Q: What does DFT (r2SCAN) give for Ba2GaGe3Pt4 (#115)?
A: The worst-axis ρ0λ is 33.1 ×10⁻¹⁶ Ω m².